First-principles data

1. rutile SnO2 (space group P42/mnm), F on O's site next to a vacancy of Sn, charge -2, spin 1/2, about C1 symmetry, nucleus: Sn with 6 O at 1.97 to 2.10 Å, 5.05 Å from the atom with the most spin: r2SCAN on HSE06 geometries (remark: the isotropic part lacks core polarization) isotropic ¹¹⁹Sn hyperfine coupling constant A_iso 26.1 MHz, A_dip(¹¹⁹Sn) (A∥ = A_iso + 2A_dip) -1.12 MHz